Simulation summary

(101) surface of α-cristobalite SiO₂ with a single-silanol density of 4.9 nm⁻², etch step (*O)HfF3 + HCl(g) → *OH + HfClF3(g) (HCl breaking the last Hf-O back bond; once the site has reacted with 2 HF; Hf in place of the reacting Si atom; the site also has a dative bond to *OH), 1.63 nm² supercell by rev-vdW-DF2//r²SCAN+rVV10 (remark: not checked against measurements; the reference surface relaxed to a lower form) => reactant adsorption energy (negative if bound) -0.29 eV, relative energy of the separated products (separated reactants = 0) 0.88 eV, energy of reaction for the most favourable site examined, with reactants and products at infinite separation 0.79 eV
otherwise H-covered Si(111), reaction SiH4(g) → SiH3* + H* (dissociative adsorption) at two neighbouring top atoms (bare Si and bare Si), 1.15 nm² cell by RPBE//r²SCAN+rVV10 (remark: not checked against measurements) => adsorption energy before reaction (negative if bound) 0.11 eV, energy of the product relative to the separated reactants -2.06 eV